DFT-r2SCAN gives L12 MnZn3 (space group Pm-3m) a density of 7.54 g/cm³, an energy above the lowest-energy combination of other phases of -20 meV atom⁻¹, a cohesive energy of the solid of 2.01 eV atom⁻¹ and a DOS at the Fermi level of 0.37 per eV per atom. DFT-r2SCAN gives Sc7SiS5 (space group Cmcm) a cell volume per atom of 18.5 Å³ per atom. DFT-r2SCAN gives Ni6Mo2P3(001) surface (space group Pmmn) (without spin polarization) a work function Φ of 4.65 eV. DFT-r2SCAN predicts that BiGa2Sm5 (space group I4/mcm) has a shear modulus of elasticity of 29 GPa and a Young's modulus of 73 GPa. DFT-r2SCAN gives BaW2O6(TeO3) (space group Pnma) a shear modulus of elasticity of 43 GPa and a Young's modulus of 108 GPa. DFT-HSE06 predicts that Ge8VAs7Te20 (space group Cm) has a theoretical band gap Eg of 0.00 eV. RPBE gives post-perovskite IrCaO3(010) surface (slab: large) a RPBE-calculated hydrogen adsorption energy ΔE_H* of -0.54 eV, a RPBE adsorption energy of CH3 of 1.22 eV and a relative adsorption energy Ead(H) − Ead(CH3) at the RPBE level of -1.77 eV. the study of doping limits (r²SCAN+rVV10, against HSE06's band edges) predicts that BiPr3O4Br4 (space group Pmm2) has an n-type doping limit below the CBM of 1.00 eV and an E_pin(p-type) − E_VBM of 0.55 eV. r²SCAN+D4 gives 2H-MoS2 a ΔHf of -1.00 eV atom⁻¹. When it is measured, the formation enthalpy is -276.1 kJ/mol (single crystal, 298 K). DFT-r2SCAN predicts that Sn16Cd7Be8CaP32(201) surface (space group P-4) (remark: may be polar) has a surface energy per unit area of 0.83 J/m^2. r²SCAN+rVV10 predicts that Al2Mg2Se4S (space group P-3m1) has a cell volume per atom of 22.5 Å³ per atom. DFT-r2SCAN gives the (113) surface of CrMnPt6 (space group P4/mmm) a surface energy per unit area of 1.99 J/m^2. the study of adsorption in HSE06 (starting from r²SCAN's structures) predicts that ZnCu2SiS4(010) surface (space group Pmn2_1) has an Ead of H using HSE06 of 1.50 eV. RPBE predicts that Zn3AuSr4(104) surface (space group P4/mmm) has a RPBE molecular adsorption energy of N2 of -0.11 eV. optB86b-vdW predicts that BaCu (space group P63/mmc) has a ΔHf of -0.09 eV atom⁻¹. DFT-r2SCAN predicts that BeZn3Se4(110) surface (space group I-42m) has a surface energy per unit area of 0.45 J/m^2. the study of doping limits (r²SCAN+rVV10, against HSE06's band edges) predicts that GeAs2Se4 (space group R-3m) has an n-type doping limit below the CBM of 0.95 eV and an E_pin(p-type) − E_VBM of 0.28 eV. the study of adsorption in HSE06+D4 (starting from r²SCAN+rVV10's structures) gives chalcopyrite MgSiAs2(110) surface an E_ads(C) from HSE06+D4 of 3.27 eV. the Bethe-Salpeter equation (on r²SCAN's bands) gives SnHg7Cs16I8Br24 (space group Cm) a BSE binding energy of the lowest singlet exciton of 0.650 eV, an energy separation from S1 to the first bright excitonic state of 342 meV, an offset above S1 of the lowest singlet exciton that is not optically dark of 12 meV and a ΔEST of 272.9 meV. DFT-r2SCAN predicts that Pt8Pd (space group I4/mmm) has a density of 20.16 g/cm³, an energy above the lowest-energy combination of other phases of 5 meV atom⁻¹, a cohesive energy of the solid of 5.51 eV atom⁻¹ and a DOS at the Fermi level of 1.52 per eV per atom. HSEsol predicts that Ag16Al15SbTe8Se24 (space group P1) has a total magnetic moment per atom of 0.00 μB per atom. DFT-r2SCAN predicts that ordered BaSr0.875Ca0.125BiInO6(-111) surface (space group P1) (remark: may be polar) has a surface energy per unit area of 1.17 J/m^2. r²SCAN+rVV10 predicts that Ga2HgTe4 (space group I-42m) has a total magnetic moment per atom of 0.00 μB per atom. DFT-HSE06 predicts that NaCl-type GaN has a theoretical band gap Eg of 1.91 eV. When GaN (hexagonal, P63mc) is measured, the band gap is 3.44 eV (298 K). DFT-r2SCAN predicts that Hf2La2O7 (space group P2_1/c) has a ΔHf of -3.68 eV atom⁻¹. r²SCAN+U gives V3ZnO7 (space group Pnma) a density of 4.09 g/cm³ and an energy above the lowest-energy combination of other phases of 40 meV atom⁻¹. DFT-r2SCAN gives CaAu (space group Cmcm) a ΔHf of -0.85 eV atom⁻¹. r²SCAN+U predicts that Mg2VO4 (space group I41/amd) has a ΔHf of -2.79 eV atom⁻¹. DFT-r2SCAN gives the (001) surface of La17TmSc6O36 (space group P1) a surface energy per unit area of 1.05 J/m^2. r²SCAN+rVV10 gives Hf4C3Sb (space group P63/mmc) a Wulff shape elongation of 1, an equilibrium morphology flatness of 1.47, a surface area fraction of the dominant form on the equilibrium crystal shape of 40 %, a Wulff-shape surface energy Σγ_hkl A_hkl/ΣA_hkl of 1.91 J/m^2, a formation energy of a 5 nm nanoparticle of -0.759 eV atom⁻¹ and a sphericity Ψ of the equilibrium particle shape of 0.87. the study of a defect (r²SCAN, against HSE06's band edges) gives Co in an interstitial position (Co_{i}) in Ti5BaO11 (space group P2_1/c) a formation energy of the defect with the Fermi level at mid-gap, under growth conditions that favour it of -1.41 eV and a midgap interstitial formation energy E_form relative to the elemental phase of -1.41 eV. DFT-r2SCAN predicts that CuTiSi (space group Pnma) has a K0 of 161 GPa.